First-principles data

Crystal & System & Functional & Remark & Result \\
\hline
bare tungsten (110) substrate & band of the rock of CH3 bonded to C (4 modes per cell) at the reacting site after the step Ru(dmbd)(CO)3 → Ru(dmbd)(CO)2* + CO* (dmbd = 2,3-dimethylbutadiene), cell area 1.1 nm² & PBEsol & not checked against measurements; the product may have lower forms & infrared intensity (per cell, field normal to the surface) 14 km/mol \\
amorphous silicon oxycarbide with 9% C and no H (modelled as Si42C10O64) & reaction Si-O + CH3OH → Si-OCH3 + H-O of one molecule with one Si-O bond, mean over 3 typical bonds & r2SCAN+rVV10 & barely checked against measurements; the glass is a bond-switching model; probably about 0.2 eV too low, to judge by coupled cluster on molecules & transition-state energy (relative to the free gas and the empty glass) 1.62 eV \\
amorphous oxide with a metal composition of In:Ga:Zn = 1:3:2 & Zn atom (bonded to 5 O at 1.94 to 2.20 Å), defect-free, melt-quenched sample 8 & LAK on r2SCAN geometries & such values missed their lab check; a learned potential made the glass & quadrupole coupling C_Q of ⁶⁷Zn 14.0 MHz \\
a Ge dangling bond (backed by three Ge) near the interface of SiO2 on Ge(001) & 1.1 Å into the Ge from interface 2, total charge +1, reaction: Ge-H + H in a bond of the channel → bare Ge + H2 & r2SCAN & one path at one site in one model; only H's modes are counted; not checked against measurements & zero-point correction to the forward barrier (with hydrogen) -0.061 eV; zero-point correction to the forward barrier (with deuterium) -0.043 eV; zero-point correction to the reverse barrier (with hydrogen) 0.001 eV; zero-point correction to the reverse barrier (with deuterium) 0.001 eV; zero-point correction to the reaction energy (with hydrogen) -0.062 eV; zero-point correction to the reaction energy (with deuterium) -0.044 eV \\